Computed values

When the reaction MoO2Cl2 → MoOCl2* + O* at a full inhibitor layer of pyridine (bound by pyridine → C5H4N* + ½ H2; 4.7 per nm²) on W(110) (clean surface) (surface cell area 1.48 nm²) is calculated with r²SCAN+rVV10 (remark: the inhibitors move aside, over an unknown barrier), the Bader net atomic charge of the reacting Mo at the saddle point is 1.69 e and the Bader net atomic charge of the reacting O at the saddle point is -1.16 e.